Calculated properties

According to r2SCAN+U, LuMnO<sub>3</sub> (lutetium manganite) (space group Pnma) has a modulus of rigidity of 77 GPa and a Young's modulus (Y) of 203 GPa. According to HSE, Aurivillius-phase La<sub>2</sub>Bi<sub>2</sub>Ti<sub>3</sub>O<sub>12</sub> has a calculated direct band gap of 3.91 eV, a calculated band gap with SOC of 3.45 eV, a ρ<sub>calc</sub> of 7.16 g cm⁻³ and a signed distance to the hull of all other phases (positive above) of 7 meV/atom. According to GGA-PBEsol, Nb<sub>3</sub>C<sub>2</sub>Se (space group P6<sub>3</sub>/mmc) has a bulk modulus B of 242 GPa. At the r²SCAN level, K<sub>3</sub>TaNb<sub>2</sub>B<sub>6</sub>O<sub>18</sub> (space group Pc) shows a ΔH<sub>f</sub> of -2.72 eV per atom. According to r²SCAN, AgTaTeO6 (space group Pna21) has a net magnetic moment μ of 0.00 Bohr magnetons per atom. According to r²SCAN, Ba<sub>4</sub>Ta<sub>6</sub>O<sub>19</sub> (space group I23) has a ΔH<sub>f</sub> of -3.25 eV per atom. According to r²SCAN, Sc<sub>2</sub>O<sub>3</sub> (scandium oxide) (space group C2/m) has an ion-clamped dielectric constant (r²SCAN) of 4.28. In experiments on Sc2O3 (Ia-3), the electronic permittivity is 4 (from n squared). According to HSE06 with spin-orbit coupling, PbPoO<sub>3</sub> (space group Pna2<sub>1</sub>) has a HSE06+SOC band gap of 2.37 eV, a VBM spin splitting (HSE06) of 50 meV, a linear-in-k spin-splitting parameter of the valence band edge from HSE06 of 0.50 eV Å, a Rashba contribution to the spin texture at the valence band edge (HSE06) of 59 %, a uniaxial share of the spin texture around the valence band maximum, calculated with HSE06 of 99 % and a HSE06 overall share of valence-band-edge spins along a single axis of 99 %.